Cd5Se2Te3 [Cm], I dopant on a Se site (I_Se), 1 in 6
functional: LDA
remark: doubtful: it includes the strain energy of another functional's geometry
ΔE_sub: 0.61 eV

Zn8S4Se3Te [Pmm2], neutral S antisite on the Se site (S_Se) (site 2 of 2), 32-atom cell
functional: r2SCAN+rVV10
calculated maximum gap around the Fermi energy: 1.362 eV
calculated HOMO-LUMO gap: 1.362 eV

MoGe11N16 [P2/m]
functional: MS0
remark: doubtful
calculated maximum gap around the Fermi energy: 0.220 eV

GaTi3 [Pmmn], (100) surface, 6.9 Å film
functional: r2SCAN+rVV10
surface energy γ: 2.27 J m⁻²